Simulation summary

Within r2SCAN+rVV10, the reaction Al-O + HCl → Al-Cl + H-O of one molecule with one Al-O bond in amorphous LaAlO3 network (mean over 3 typical bonds) (remark: this method missed its lab check on reaction energies; a learned potential made the glass; the search is unsure in glasses with a metal; many such bonds gave no path; at some sites the attacked bond doesn't fully break; at some sites it includes a lasting rearrangement of the glass) is found to have a ΔEr with respect to the isolated gas molecule and the empty glass host (exothermic if < 0) of 0.75 eV.

an O vacancy near the interface of orthorhombic HfO2(100) on amorphous Al2O3 (4.2 Å into the amorphous Al2O3 from interface 1, at a site bonded to 3 Al) was studied in r2SCAN (remark: one site in one model; a metastable level in HSE06; the same calculation in HSE06 missed its lab check), where its (+1/0) charge transition level above the VBM of orthorhombic HfO2 equals 2.91 eV.

Within B3LYP-D4/C-PCM with no outer waters, aqueous [Bi(NO3)(OH)(H2O)5]⁺ (distorted pentagonal bipyramidal, singlet, ligand bound by 1 O; ligand, in any protonation state: nitrate) is found to have an internuclear distance between the most positively charged H and the O bonded to it of 0.972 Å, a zero-point energy of 394.8 kJ mol⁻¹ and a bismuth coordination number (CN) of 7.

Within r2SCAN, an O atom (bonded to 2 In, 1 Ga and 1 Zn; 3.83 Å from the defect) at interstitial H (charge +1; as a hydroxyl; nearest metals Zn at 2.5 Å, In at 2.6 Å, Zn at 2.7 Å, Ga at 2.9 Å and Zn at 2.9 Å) in a-InGaZnO (In:Ga:Zn = 2:1:1) (remark: such values missed their lab check; a learned potential made the glass; includes a lasting rearrangement of the glass) is found to have a NQCC C_Q for ¹⁷O of -3.76 MHz and a η (EFG) of 0.50.

Within PBEsol on HSE06 geometries, antisite C on the Si sublattice paired with antisite C on the Si sublattice (CSi–CSi) in 3C-carborundum (space group F-43m, no. 216) (3C polytype, charge +1, spin 1/2, about Cs symmetry, nucleus: C with 1 C at 1.53 Å and 3 Si at 1.96 to 1.97 Å, 3.15 Å from the atom with the most spin, mean of 2 alike) is found to have a ¹³C Fermi contact term a of 5.81 MHz, an anisotropic ¹³C HFC A_aniso (A∥ = A_iso + 2A_aniso) of 2.86 MHz and a Voronoi atomic spin population ρ of 0.026 electrons.

Within harmonic transition-state theory on r2SCAN+rVV10//rev-vdW-DF2, the elementary step CH3CCHNCH3* → CH3NCHCCH2* + H* on the Al/Cu-terminated θ-CuAl2(101) surface (remark: the same calculation in rev-vdW-DF2 missed its lab check on barriers; the surface itself rearranges) is found to have a log10 k_fwd (s⁻¹) at 200 °C of 0.7, a log10 k_fwd (s⁻¹) at 300 °C of 2.9 and a log10 k_fwd (s⁻¹) at 400 °C of 4.5.

an extra F atom in amorphous WN (in one cell, at the highest saddle of the easiest endless path, with nearby atoms W 1.99, W 2.13, W 2.14, N 2.26, N 2.27 Å away, without zero-point energy) was studied in RPBE on rescaled r2SCAN geometries (remark: not checked against measurements; a cell of the glass isn't fully settled; the settled glass's own saddles weren't calculated, which makes the barrier unsure; a most stable site has a host atom moved to another place, and a lower one may have been missed; for H in metallic glasses such barriers are mostly above the measured ones; a learned potential made the glass), where its activation energy of the diffusion coefficient equals 2.45 eV.

Within LAK on r2SCAN geometries, a Ga atom (bonded to 4 O; 2.87 Å from the defect) at interstitial H (charge +1; as a hydroxyl; nearest metals Ga at 2.4 Å, Ga at 2.4 Å, Ga at 2.5 Å, Ga at 2.9 Å and Zn at 3.1 Å) in amorphous oxide of Ga and Zn in the atomic ratio 5:1 (remark: such values missed their lab check; a learned potential made the glass) is found to have a ⁷¹Ga quadrupole coupling C_Q (eQV_zz/h) of 10.0 MHz.

Within TASK, H interstitial in the interfacial region of HfO2 on Ga-terminated (001) GaAs (0.1 Å into the GaAs from interface 2, the lower cation-terminated (001) face of GaAs against HfO2, bonded to 1 O at charge +1, bonded to 1 Ga + 1 Hf at charge -1) (remark: one site in one model; shallow levels aren't counted) is found to have a stable defect charge at EF − EV = 0, with EV that of GaAs of 1 e and a thermodynamically stable charge state at EF = E_CBM in GaAs of -1 e.

Within a collision-limit estimate on ωB97M-V//PBE0-D3(BJ), the gas-phase reaction Ca(Me-amd)2 → Ca(Me-amd) + Me-amd (Me-amd: N,N'-dimethylacetamidinato) (remark: not checked against measurements) is found to have a log10 of the upper-bound first-order rate constant (s⁻¹) in the high-pressure limit at 200 °C of -26.5, a log10 of the upper-bound first-order rate constant (s⁻¹) in the high-pressure limit at 300 °C of -18.3 and a log10 of the upper-bound first-order rate constant (s⁻¹) in the high-pressure limit at 400 °C of -12.5.

The reaction O-H* + WF6 → O-WF5* + HF (first ligand exchange) on bixbyite-structure In2O3(111) surface hydroxylated with 3.4 bridge-bonded OH per nm² (1.78 nm² cell) was studied in rev-vdW-DF2//r2SCAN+rVV10 (remark: r2SCAN+rVV10 missed its lab check on barriers; other bonds change too), where its transition-state energy relative to the adsorbed state equals 0.60 eV, its TS energy vs. separated reactants equals -0.98 eV, its activation energy of the reverse reaction starting from the adsorbed products equals 0.69 eV and its max(Ej − Ei) over all states i and later states j of the reaction path, including the desorbed state equals 0.91 eV.

Within r2SCAN+rVV10, the band of the bend of CH bonded to two C and Ru (mixed with the C-C stretch of CH bonded to two C and Ru; the 3rd highest in wavenumber of 6 such; 2 modes per cell) at the reacting site before the step O-Ru(C5H5)(CO)2* + H2O → O-Ru(OH)(CO)2* + CpH (earlier: RuCpEt(CO)2 binds at O-H and loses Et as C2H6) on α-cristobalite SiO2(101) with 4.9 single silanols per nm² (1.6 nm² cell) (remark: such values missed their lab check in r2SCAN+rVV10) is found to have a lowest harmonic frequency in the band of 1073 cm^-1 and a highest harmonic frequency in the band of 1081 cm^-1.

Within r2SCAN, an O-on-As substitution paired with an interstitial H atom (O(As)–H(i)) in aluminium arsenide (charge +2, Cs symmetry, local vibrational mode: the 7th highest of 7, in a phonon gap) (remark: its lab check passed, but had no case like this) is found to have a harmonic wavenumber of 238 cm^-1 and a harmonic wavenumber after ¹⁶O → ¹⁸O isotopic substitution of the defect's oxygen of 236 cm^-1.

Within r2SCAN molecular dynamics, a primary O recoil in indium gallium zinc oxide (layered, Ga/Zn-ordered structure, axes b < a < c, bonded to 2 Ga and 2 Zn, 182-atom cell at 0 K, kicked about 3° off the line of one of its bonds, towards that neighbour, 3° from pointing at a bonded neighbour, 82° from the c axis, on a line that passes 0.1 Å from the Ga atom 1.9 Å ahead, one trajectory after a recoil of 35.7 eV) (remark: may be off, as a trajectory didn't conserve energy well) is found to have an instantaneous KE of the primary recoil (t = 27.52 fs) of 11.23 eV, an instantaneous KE of the primary recoil (t = 41.48 fs) of 2.84 eV, an instantaneous KE of the primary recoil (t = 63.49 fs) of 1.40 eV, an instantaneous KE of the primary recoil (t = 95.24 fs) of 0.51 eV, an instantaneous KE of the primary recoil (t = 140.24 fs) of 0.11 eV and an instantaneous KE of the primary recoil (t = 207.74 fs) of 0.14 eV.

An O atom (bonded to 2 In and 2 Ga; 3.73 Å from the defect) at interstitial H (charge -1; as H on metal; nearest metals Ga at 1.7 Å, Ga at 1.8 Å, Ga at 2.6 Å, Zn at 2.7 Å and In at 3.1 Å) in a-InGaZnO (In:Ga:Zn = 1:4:1) was studied in r2SCAN (remark: not checked against measurements; a learned potential made the glass; usually not the lowest form at this charge; without the cell's charged background, about 0.2 eV higher per unit of positive charge; with the core hole its sign may differ), where its O 1s binding energy shift in the initial-state approximation, relative to the O mean in the pristine film equals 0.23 eV and its ΔEB(O 1s, initial state) with respect to the same site in the defect-free cell equals -0.09 eV.

An O atom (bonded to C, and to Al of the surface) of intact adsorbed acetylacetone (enol) on bare amorphous Al2O3 substrate (coverage 0.90 per nm²) was studied in r2SCAN on r2SCAN+rVV10 geometries (remark: one small patch, and a learned potential made the glass; at best metastable, as a reacted form is lower), where its Bader effective charge of oxygen in the ground state equals -1.38 e, its atoms-in-molecules (AIM) charge on O with the core vacancy present and its charge counted equals -0.78 e and its adsorbate's uptake of Bader electrons in response to core ionisation (overstates the charge transfer) equals 0.11.

Within harmonic transition-state theory on rev-vdW-DF2, H elimination from cyclo[CH2CH2CHCHCH]* on Rh(100) to give CpH* + H* (remark: this method missed its lab check on barriers) is found to have a log10 k_fwd (s⁻¹) at 200 °C of 11.5, a log10 k_fwd (s⁻¹) at 300 °C of 11.6, a log10 k_fwd (s⁻¹) at 400 °C of 11.8 and a log10 of the reverse reaction rate per site in s⁻¹ at unit coverages and 300 °C of 6.1.

the gas-phase dissociation Zr(OMe)3(SMe)⁺ → Zr(OMe)3 + SMe⁺ (rearranged) was studied in ωB97M-V//ωB97X-D3(BJ) (remark: not checked against measurements), where its 0 K dissociation energy equals 3.58 eV.

A Re-on-Al substitution (ReAl) in monoclinic ordered Sc0.125Al0.875N (space group Cm, no. 8) (an ordered alloy, on the 2a site with 4 N neighbours at a mean 1.91 Å) was studied in DD-RSH-CAM (remark: the carriers may be the host's own; a charge may not be stable), where its most positive stable charge state equals 4 e.

Within G0W0@ωB97X-D3(BJ)//ωB97X-D3(BJ), gaseous BiBr (name: bismuth monobromide) (remark: not checked against measurements) is found to have an electron binding energy of occupied level 1, numbered downward from the highest with degenerate levels taken together of 8.4 eV, an electron binding energy of occupied level 2, numbered downward from the highest with degenerate levels taken together of 10.6 eV, an electron binding energy of occupied level 3, numbered downward from the highest with degenerate levels taken together of 11.1 eV, an electron binding energy of occupied level 4, numbered downward from the highest with degenerate levels taken together of 11.6 eV, an electron binding energy of occupied level 5, numbered downward from the highest with degenerate levels taken together of 17.3 eV and an electron binding energy of occupied level 6, numbered downward from the highest with degenerate levels taken together of 19.1 eV.

An O atom (bonded to 3 In; 2.76 Å from the defect) at interstitial H (charge +1; as a hydroxyl; nearest metals In at 2.4 Å, In at 2.4 Å, In at 2.8 Å, In at 2.9 Å and In at 2.9 Å) in amorphous oxide of In and Ga in the atomic ratio 3:1 was studied in HSE06 on r2SCAN geometries (remark: such values missed their lab check; a learned potential made the glass), where its NQCC C_Q for ¹⁷O equals 3.46 MHz.

The etch step (*N)2ZrF2 + HF(g) → (*N)ZrF3 + *NH (HF breaking the Zr-N back bond; once the site has reacted with 1 HF; Zr in place of the reacting Si atom; the site also has a dative bond to *NH; the site also has a dative bond to *NH2) on (0001) surface of β-Si3N4 terminated by NH2 (6.0 nm⁻²) and NH (6.0 nm⁻²) (1.50 nm² cell) was studied in r2SCAN+rVV10 (remark: this method missed its lab check on barriers; a higher saddle may lie on the way; the saddle covers only a later part of the step; the saddle covers only part of the step; the saddle may be that of another motion), where its reverse barrier equals 0.79 eV.

An O atom (of a hydroxyl; neighbours Ga at 1.99 Å (which has 5 O), Zn at 2.25 Å (4 O), In at 2.28 Å (6 O); H at 1.003 Å; 1.0 Å from the defect) at interstitial H (charge +1; as a hydroxyl; nearest metals Zn at 2.3 Å, In at 2.4 Å, Ga at 2.6 Å, In at 2.6 Å and Ga at 2.8 Å) in a-InGaZnO (In:Ga:Zn = 1:2:1) was studied in LAK with a full core hole on r2SCAN geometries (remark: such values missed their lab check; a learned potential made the glass), where its O K-edge absorption onset shift relative to the same atom without the defect equals 1.62 eV and its centre-of-gravity shift of the O K-edge absorption spectrum with respect to the same atom in the defect-free cell equals 0.90 eV.

gaseous ZnH(SH) (name: hydrido(sulfanyl)zinc) was studied in binary-encounter-Bethe (BEB) theory on G0W0 levels//ωB97X-D3(BJ) (remark: not checked against measurements), where its 70 eV total electron ionisation (EI) cross-section equals 7.74 Å², its 100 eV total electron ionisation (EI) cross-section equals 7.47 Å², its 200 eV total electron ionisation (EI) cross-section equals 6.08 Å², its 500 eV total electron ionisation (EI) cross-section equals 3.83 Å² and its 1000 eV total electron ionisation (EI) cross-section equals 2.44 Å².